First-principles data

When Ti_Ga in GaSb is calculated with DD-RSH-CAM, the d_NN(Ti–Sb) at q = 0 is 2.69 Å, the distance of the Ti atom from the lattice site, charge 0 is 0.18 Å, the d_NN(Ti–Sb) at q = -1 is 2.71 Å and the distance of the Ti atom from the lattice site, charge -1 is 0.07 Å. When Ti on In's site in zinc-blende InSb in F-43m is calculated with HSE06 hybrid DFT, the d_NN(Ti–Sb) at q = 0 is 2.75 Å and the distance of the Ti atom from the lattice site, charge 0 is 0.12 Å.